{"compound": "aqueous conversion of [WO2(H2PO4)2(OH)(H2O)]⁻ (distorted octahedral, singlet, ligand bound by 2 phosphoryl O, protonated at phosphoryl O ×4) to [WO(HPO4)(H2PO4)(OH)2]⁻ (octahedral, singlet, ligand bound by 3 phosphoryl O, protonated at phosphoryl O ×3)", "system": "balanced by liquid water; ligand, in any protonation state: phosphate", "method": "LC-ωPBE-D3(BJ)/SMD//B3LYP-D4 with no outer waters", "remark": "not checked against measurements", "standard Gibbs energy change at 25 °C [kJ mol⁻¹]": 25.0}